Calculated properties

Q: What does GGA-PBE give for HfTi3Si4 [Pmmm, no. 47]?
A: The longest distance from Ti to its first shell of neighbours is 2.949 Å.

Q: What does PET-OMat-S (machine-learned potential) give for GeSn2N4 [Pm, no. 6] (remark: without LO-TO splitting)?
A: The highest zone-center phonon is 800 cm⁻¹.

Task: estimate the GGA-PBEsol result for Li6CuAl [P-6m2, no. 187].
Answer: density of states within about 0.2 eV of the Fermi level 0.383 states/eV per atom

Q: What does rev-vdW-DF2 give for Cd2Zn2S3Se [P3m1, no. 156]?
A: The electron effective mass is 0.11 electron masses.

Q: What does HSE06@PBE give for In2GaAlO6 [Cm, no. 8] ([010] axis strained uniaxially by -3%)?
A: The calculated band gap is 3.02 eV.

Task: estimate the GGA-PBEsol result for PdPtSi2 [Pmc21, no. 26] (keeping the PdNiSi2 lattice).
Answer: calculated band gap 0.00 eV

Task: estimate the GGA-PBE result for Ga2AlP3 [P3m1] (remark: without LO-TO splitting).
Answer: highest zone-center phonon 430 cm⁻¹

Q: What does PBE+D3(BJ) give for GeHf3O8 [C2/m]?
A: The calculated smallest direct gap is 2.384 eV.

Task: estimate the PBEsol0 result for SbTiNbO6 [P-1, no. 2].
Answer: calculated band gap 4.02 eV

Task: estimate the SevenNet-l3i5 (machine-learned potential) result for NaCl-type ZrAs.
Answer: shear modulus (Hill average) 44.84 GPa, Young's modulus (Hill average) 119.9 GPa, elastic constant C11 255.9 GPa, elastic constant C12 55.85 GPa and elastic constant C44 24.42 GPa

Task: estimate the GGA-PBEsol result for chalcopyrite CuInSe2 (shear strain of +1.5% between the [100] and [001] directions) (remark: doubtful).
Answer: shear stress 0.475 GPa

Q: What does PET-MAD-S 1.6+D3(BJ) (machine-learned potential) give for CsRbMg2F6 [P-6m2]?
A: The elastic constant C44 is 1.97 GPa and the Poisson's ratio (Hill average) is 0.356.

Task: estimate the GGA-PBE result for orthorhombic tridymite (SiO2) [C2221, no. 20] (biaxially strained by +2.4% in the (001) plane).
Answer: static dielectric constant 3.9
As measured, unstrained SiO2 (amorphous, silica glass) has a static permittivity of 3.8 (298 K).

Q: What does HSE06@PBE give for SnCaHf2O6 [Pmm2, no. 25] (external pressure of 6 GPa)?
A: The calculated smallest direct gap is 4.031 eV.

Task: estimate the GGA-PBE result for AuCu2Sn [Ama2, no. 40].
Answer: volume 16.8 Å³ per atom

Q: What does HSE06 give for TiTaO4 [P-421m, no. 113] (biaxially strained by -2.25% in the (001) plane)?
A: The calculated band gap is 1.84 eV.